Simulation summary

[LDA] MoW2GeSi5(010) surface (space group Fmm2, orthorhombic), 13.6 Å thick: WF = 4.6 eV